Computed values

r2SCAN gives ZrSiC₂ (P3m1, No. 156) a lattice parameter along the a axis of 3.378 Å, a cell length c of 5.409 Å, a calculated density of 4.452 g/cm3, a mean NN distance of 1.954 Å, a shortest Si nearest-neighbour distance of 1.851 Å and a longest center-to-vertex distance in the Si coordination polyhedron of 2.016 Å. BLYP gives TiSiO4 (Cmmm) a calculated direct band gap of 1.082 eV.